First-principles data

According to r2SCAN+U shifted to the HSE06 gap, Ag₂NiF₈ (space group P2₁/c) has a calculated absorption onset relative to the band gap of 0.01 eV, an absorption threshold for vertical transitions at α = 10 μm⁻¹ of 2.65 eV, a direct optical absorption coefficient α at λ = 589 nm of 0.00 per μm and an ideal PCE at 0.5 μm absorber thickness (direct transitions only) of 15.8 %. At the r2SCAN+rVV10 shifted to the HSE06 gap level, Bi3AsS3 (space group P21/m) shows a calculated absorption onset relative to the band gap of 0.16 eV, an absorption threshold for vertical transitions at α = 10 μm⁻¹ of 1.17 eV, a direct optical absorption coefficient α at λ = 589 nm of 80 per μm and an ideal PCE at 0.5 μm absorber thickness (direct transitions only) of 20.8 %. At the r2SCAN+U+rVV10 shifted to the HSE06 gap level, Rb₂VI₂Cl₄ (space group I4/mmm) shows a calculated absorption onset relative to the band gap of 0.15 eV, an absorption threshold for vertical transitions at α = 10 μm⁻¹ of 1.82 eV, a direct optical absorption coefficient α at λ = 589 nm of 15 per μm and an ideal PCE at 0.5 μm absorber thickness (direct transitions only) of 27.8 %. According to r2SCAN+rVV10 shifted to the HSE06 gap, Rb₄MgAs₂ (space group R3̄m) has a calculated absorption onset relative to the band gap of 0.54 eV, an absorption threshold for vertical transitions at α = 10 μm⁻¹ of 2.23 eV, a direct optical absorption coefficient α at λ = 589 nm of 8.7 per μm and an ideal PCE at 0.5 μm absorber thickness (direct transitions only) of 17.6 %. According to r2SCAN+rVV10 shifted to the HSE06 gap, ordered BaTe₀.₅S₀.₅ (space group P4/mmm) has a calculated absorption onset relative to the band gap of 0.26 eV, an absorption threshold for vertical transitions at α = 10 μm⁻¹ of 3.00 eV, a direct optical absorption coefficient α at λ = 589 nm of 0.00 per μm and an ideal PCE at 0.5 μm absorber thickness (direct transitions only) of 9.3 %. According to r2SCAN+U+rVV10 shifted to the HSE06 gap, BaMnCl₆ (space group C2/c) has a calculated absorption onset relative to the band gap of 0.08 eV, an absorption threshold for vertical transitions at α = 10 μm⁻¹ of 2.28 eV, a direct optical absorption coefficient α at λ = 589 nm of 5.4 per μm and an ideal PCE at 0.5 μm absorber thickness (direct transitions only) of 22.2 %. At the r2SCAN shifted to the HSE06 gap level, Cu2HfTe2Se (space group C2/m) shows a calculated absorption onset relative to the band gap of 0.34 eV, an absorption threshold for vertical transitions at α = 10 μm⁻¹ of 1.61 eV, a direct optical absorption coefficient α at λ = 589 nm of 14 per μm and an ideal PCE at 0.5 μm absorber thickness (direct transitions only) of 10.7 %. At the r2SCAN+U shifted to the HSE06 gap level, Na3MnCl6 (space group P21/c) shows a calculated absorption onset relative to the band gap of 0.03 eV, an absorption threshold for vertical transitions at α = 10 μm⁻¹ of 2.51 eV, a direct optical absorption coefficient α at λ = 589 nm of 0.12 per μm and an ideal PCE at 0.5 μm absorber thickness (direct transitions only) of 15.7 %. At the r2SCAN+rVV10 shifted to the HSE06 gap level, PbSnIBr₃ (space group Cmcm) shows a calculated absorption onset relative to the band gap of 0.36 eV, an absorption threshold for vertical transitions at α = 10 μm⁻¹ of 3.45 eV, a direct optical absorption coefficient α at λ = 589 nm of 0.00 per μm and an ideal PCE at 0.5 μm absorber thickness (direct transitions only) of 8.2 %. According to r2SCAN+rVV10 shifted to the HSE06 gap, Rb₂SrPaS₄ (space group P2/m) has a calculated absorption onset relative to the band gap of 0.18 eV, an absorption threshold for vertical transitions at α = 10 μm⁻¹ of 4.80 eV, a direct optical absorption coefficient α at λ = 589 nm of 0.54 per μm and an ideal PCE at 0.5 μm absorber thickness (direct transitions only) of 13.5 %. According to r2SCAN+rVV10 shifted to the HSE06 gap, BaLaCuS₃ (space group Pnma) has a calculated absorption onset relative to the band gap of 0.38 eV, an absorption threshold for vertical transitions at α = 10 μm⁻¹ of 3.66 eV, a direct optical absorption coefficient α at λ = 589 nm of 0.00 per μm and an ideal PCE at 0.5 μm absorber thickness (direct transitions only) of 10.2 %. At the r2SCAN shifted to the HSE06 gap level, FeGa2Se4 (space group P-42m) shows a calculated absorption onset relative to the band gap of 0.07 eV, an absorption threshold for vertical transitions at α = 10 μm⁻¹ of 2.95 eV, a direct optical absorption coefficient α at λ = 589 nm of 0.016 per μm and an ideal PCE at 0.5 μm absorber thickness (direct transitions only) of 18.3 %. According to r2SCAN+rVV10 shifted to the HSE06 gap, Ba₂LaAlSe₅ (space group Cmc2₁) has a calculated absorption onset relative to the band gap of 0.26 eV, an absorption threshold for vertical transitions at α = 10 μm⁻¹ of 3.81 eV, a direct optical absorption coefficient α at λ = 589 nm of 0.00 per μm and an ideal PCE at 0.5 μm absorber thickness (direct transitions only) of 9.3 %. At the r2SCAN shifted to the HSE06 gap level, HfZr₂Ni₄Sb₄ (space group I4̄2m) shows a calculated absorption onset relative to the band gap of 0.62 eV, an absorption threshold for vertical transitions at α = 10 μm⁻¹ of 1.74 eV, a direct optical absorption coefficient α at λ = 589 nm of 35 per μm and an ideal PCE at 0.5 μm absorber thickness (direct transitions only) of 15.5 %. According to r2SCAN shifted to the HSE06 gap, KLi4TlBi2 (space group P4/mmm) has a calculated absorption onset relative to the band gap of 0.36 eV, an absorption threshold for vertical transitions at α = 10 μm⁻¹ of 0.82 eV, a direct optical absorption coefficient α at λ = 589 nm of 62 per μm and an ideal PCE at 0.5 μm absorber thickness (direct transitions only) of 2.3 %. According to r2SCAN shifted to the HSE06 gap, BaMgSn (space group P6₃/mmc) has a calculated absorption onset relative to the band gap of 0.42 eV, an absorption threshold for vertical transitions at α = 10 μm⁻¹ of 0.99 eV, a direct optical absorption coefficient α at λ = 589 nm of 42 per μm and an ideal PCE at 0.5 μm absorber thickness (direct transitions only) of 0.5 %. According to r2SCAN+rVV10 shifted to the HSE06 gap, Rb2NbSe3 (space group P-1) has a calculated absorption onset relative to the band gap of 0.15 eV, an absorption threshold for vertical transitions at α = 10 μm⁻¹ of 3.14 eV, a direct optical absorption coefficient α at λ = 589 nm of 3.1 per μm and an ideal PCE at 0.5 μm absorber thickness (direct transitions only) of 18.6 %. At the r2SCAN+U shifted to the HSE06 gap level, Sr₂FeAuO₆ (space group C2/m) shows a calculated absorption onset relative to the band gap of 0.28 eV, an absorption threshold for vertical transitions at α = 10 μm⁻¹ of 2.56 eV, a direct optical absorption coefficient α at λ = 589 nm of 0.00 per μm and an ideal PCE at 0.5 μm absorber thickness (direct transitions only) of 14.2 %. According to r2SCAN+rVV10 shifted to the HSE06 gap, SrYCuTe₃ (space group Cmcm) has a calculated absorption onset relative to the band gap of 0.65 eV, an absorption threshold for vertical transitions at α = 10 μm⁻¹ of 2.89 eV, a direct optical absorption coefficient α at λ = 589 nm of 2.1 per μm and an ideal PCE at 0.5 μm absorber thickness (direct transitions only) of 17.1 %. According to r2SCAN+rVV10 shifted to the HSE06 gap, Pb₂In₃PaTe₆ (space group C2/m) has a calculated absorption onset relative to the band gap of 0.49 eV, an absorption threshold for vertical transitions at α = 10 μm⁻¹ of 1.65 eV, a direct optical absorption coefficient α at λ = 589 nm of 24 per μm and an ideal PCE at 0.5 μm absorber thickness (direct transitions only) of 19.4 %. At the r2SCAN shifted to the HSE06 gap with spin–orbit coupling level, BiInS₃ (space group Pnma) shows a calculated absorption onset relative to the band gap of 0.24 eV, an absorption threshold for vertical transitions at α = 10 μm⁻¹ of 2.52 eV, a direct optical absorption coefficient α at λ = 589 nm of 1.3 per μm and an ideal PCE at 0.5 μm absorber thickness (direct transitions only) of 17.5 %. At the r2SCAN shifted to the HSE06 gap level, Ce₂MnO₂Te₂ (space group C2/m) shows a calculated absorption onset relative to the band gap of 0.11 eV, an absorption threshold for vertical transitions at α = 10 μm⁻¹ of 3.11 eV, a direct optical absorption coefficient α at λ = 589 nm of 0.90 per μm and an ideal PCE at 0.5 μm absorber thickness (direct transitions only) of 18.4 %. At the r2SCAN+rVV10 shifted to the HSE06 gap level, BaLaAuTe₃ (space group P2₁/m) shows a calculated absorption onset relative to the band gap of 0.74 eV, an absorption threshold for vertical transitions at α = 10 μm⁻¹ of 2.58 eV, a direct optical absorption coefficient α at λ = 589 nm of 5.2 per μm and an ideal PCE at 0.5 μm absorber thickness (direct transitions only) of 15.9 %. According to r2SCAN shifted to the HSE06 gap with spin–orbit coupling, CsBiCdTe3 (space group Cmcm) has a calculated absorption onset relative to the band gap of 0.25 eV, an absorption threshold for vertical transitions at α = 10 μm⁻¹ of 1.41 eV, a direct optical absorption coefficient α at λ = 589 nm of 41 per μm and an ideal PCE at 0.5 μm absorber thickness (direct transitions only) of 22.3 %. According to r2SCAN+rVV10 shifted to the HSE06 gap, ordered BiTe₀.₅S₂.₅ (space group Cmcm) has a calculated absorption onset relative to the band gap of 0.24 eV, an absorption threshold for vertical transitions at α = 10 μm⁻¹ of 0.98 eV and an ideal PCE at 0.5 μm absorber thickness (direct transitions only) of 19.1 %. At the r2SCAN+rVV10 shifted to the HSE06 gap level, C₁₈H₁₈AuN₆NaO₂S₆ (space group P1̄) shows a calculated absorption onset relative to the band gap of 0.12 eV, an absorption threshold for vertical transitions at α = 10 μm⁻¹ of 2.53 eV, a direct optical absorption coefficient α at λ = 589 nm of 0.00 per μm and an ideal PCE at 0.5 μm absorber thickness (direct transitions only) of 14.6 %. At the r2SCAN+rVV10 shifted to the HSE06 gap level, ThGeS₄ (space group I4₁/amd) shows a calculated absorption onset relative to the band gap of 0.33 eV, an absorption threshold for vertical transitions at α = 10 μm⁻¹ of 3.18 eV, a direct optical absorption coefficient α at λ = 589 nm of 0.0055 per μm and an ideal PCE at 0.5 μm absorber thickness (direct transitions only) of 14.1 %. According to r2SCAN shifted to the HSE06 gap, K₂Pu₂O₇ (space group C2/c) has a calculated absorption onset relative to the band gap of 0.08 eV, an absorption threshold for vertical transitions at α = 10 μm⁻¹ of 2.20 eV, a direct optical absorption coefficient α at λ = 589 nm of 1.1 per μm and an ideal PCE at 0.5 μm absorber thickness (direct transitions only) of 19.8 %. According to r2SCAN+U shifted to the HSE06 gap, TlLa2NiO6 (space group P21/c) has a calculated absorption onset relative to the band gap of 0.49 eV, an absorption threshold for vertical transitions at α = 10 μm⁻¹ of 2.30 eV, a direct optical absorption coefficient α at λ = 589 nm of 2.9 per μm and an ideal PCE at 0.5 μm absorber thickness (direct transitions only) of 15.4 %. According to r2SCAN+rVV10 shifted to the HSE06 gap, Rb₂SnTe₃ (space group P1̄) has a calculated absorption onset relative to the band gap of 0.28 eV, an absorption threshold for vertical transitions at α = 10 μm⁻¹ of 2.15 eV, a direct optical absorption coefficient α at λ = 589 nm of 4.3 per μm and an ideal PCE at 0.5 μm absorber thickness (direct transitions only) of 18.4 %. At the r2SCAN+rVV10 shifted to the HSE06 gap level, TlGdSe₂ (space group R3̄m) shows a calculated absorption onset relative to the band gap of 0.91 eV, an absorption threshold for vertical transitions at α = 10 μm⁻¹ of 3.18 eV, a direct optical absorption coefficient α at λ = 589 nm of 0.029 per μm and an ideal PCE at 0.5 μm absorber thickness (direct transitions only) of 7.9 %. At the r2SCAN+rVV10 shifted to the HSE06 gap level, TlCuScBr₆ (space group C2) shows a calculated absorption onset relative to the band gap of 0.02 eV, an absorption threshold for vertical transitions at α = 10 μm⁻¹ of 1.48 eV, a direct optical absorption coefficient α at λ = 589 nm of 5.2 per μm and an ideal PCE at 0.5 μm absorber thickness (direct transitions only) of 32.5 %.